DFT results

## CoGaTeO6 (C2/c, no. 15)
r2SCAN+U results
density: 6.22 g/cm³

## Sr5Ga2F16 (Ccce, no. 68)
r2SCAN meta-GGA results
density: 4.33 g/cm³

## PdP3O9 (Cc, no. 9)
r2SCAN meta-GGA results
density: 3.54 g/cm³

## Ba2PdAg3Bi4 (P-4m2)
r2SCAN+rVV10 results
density: 9.09 g/cm³